Calculated properties

Compound & Symmetry & System & Method & Remark & Electron work function [eV] & experiment \\
\hline
ordered Hf$_{0.5}$Zr$_{0.25}$Ti$_{0.25}$Te$_{2}$ & C2/m, monoclinic & atomically thin sheet, 1 layer thick & DFT-LDA & - & 5.04 & - \\
CeTeCl & - & thin (001)-oriented layer, t ≈ 8 Å, outermost Te atoms replaced with O & DFT (PBEsol) & - & 3.74 & - \\
Ba2CaIn2Sb4 & C2/m & (010) surface, 10.2 Å film & DFT (PBEsol) & - & 3.70 & - \\
Y$_{2}$CoAg & P4/mmm, tetragonal & (1 1 0) facet, 7.1 Å thick & r2SCAN meta-GGA & doubtful & 3.33 & - \\
Mg$_{2}$LaSnGe & - & thin (100)-oriented layer, thickness ≈ 9 Å & HISS & - & 3.71 & - \\
TiMoSi$_{4}$ & C2/m, monoclinic & (0 0 1) facet, 14.1 Å thick & HSE03 & - & 4.32 & - \\
Pt8PdAl2 & C2/m & (001) surface, 5.9 Å film & DFT (PBEsol) & - & 5.01 & - \\
NpAl$_{4}$ & Imma, orthorhombic & (1 0 0) facet, 8.8 Å thick & SOGGA & not the ground state; doubtful & 3.72 & - \\
UB$_{12}$ & Fm-3m, cubic & (0 0 1) facet, 7.4 Å thick & HSE06 hybrid DFT & - & 5.28 & UB12 (Fm-3m): work function = 2.89 eV (thermionic emission) \\
CrRh$_{3}$ & Pm-3m, cubic & (1 1 1) facet, 8.6 Å thick & DFT (PBEsol) & - & 5.04 & - \\
Sc$_{6}$GeTe$_{5}$ & C2/m, monoclinic & (1 0 0) facet, 10.0 Å thick & DFT (PBEsol) & - & 3.45 & - \\
Np$_{2}$NSb & R-3m, rhombohedral & (11-20) facet, 8.3 Å thick & DFT-LDA & - & 3.24 & - \\
rutile MoO2 & P42/mnm & (101) surface, 5.2 Å film & r2SCAN meta-GGA & - & 4.54 & MoO2 (P21/c): work function = 5.9 eV (photoemission spectroscopy) \\
GdPd2Si & Pnma & (100) surface, 3.7 Å film & HSE06 hybrid DFT & - & 2.50 & - \\
SrPd$_{4}$Si$_{4}$ & I4/m, tetragonal & (1 0 1) facet, 8.0 Å thick & HISS & - & 4.54 & - \\
VGaO$_{2}$ & - & thin (11-20)-oriented layer, ≈8-Å-thick layer with the outermost Ga substituted by Al, indices in the ordered crystal's lattice basis & DFT (PBEsol) & - & 3.46 & - \\
RuRh$_{3}$ & P6$_{3}$/mmc, hexagonal & (0001) facet, 8.6 Å thick & r2SCAN+SOC & - & 5.20 & - \\
Cu$_{3}$AsSe$_{4}$ & Pmn2$_{1}$, orthorhombic & (1 1 0) facet, 10.1 Å thick & GAM & - & 5.29 & - \\
CaMgAu$_{2}$ & P4/mmm, tetragonal & (1 1 0) facet, 4.8 Å thick & HSE06 hybrid DFT & - & 3.10 & - \\
WC-type ZrSe & - & (11-20) facet, 15.9 Å thick & DFT-LDA & - & 3.77 & - \\
Ni$_{3}$Cu$_{4}$ & C2/m, monoclinic & (1 0 0) facet, 10.8 Å thick & DFT (PBEsol) & - & 4.52 & - \\
Cu$_{2}$ZnAl$_{2}$ & Pmmn, orthorhombic & (1 0 0) facet, 6.1 Å thick & r2SCAN meta-GGA & doubtful & 4.53 & - \\
CaHgSn & - & (10-10) film, about 8 Å thick, with Ag for the outermost Hg & DFT (PBEsol) & - & 4.34 & - \\
RuAl8 & - & (100) film, about 13 Å thick ({110} on the underlying cubic axes), with Co for the outermost Al & HSE06 hybrid DFT & doubtful & 4.22 & - \\